DFT-r2SCAN gives dissolved Ru in Mo in Im-3m (remark: this method missed its lab check on differences between solutes) an equilibrium Ea for diffusion via vacancies, from the ground-state site of 3.95 eV. optB86b-vdW on r2SCAN geometries gives Al solute in titanium (Ti) in P63/mmc (remark: the same calculation in r2SCAN missed its lab check on differences between solutes) an equilibrium Ea for diffusion via vacancies, from the ground-state site of 2.97 eV.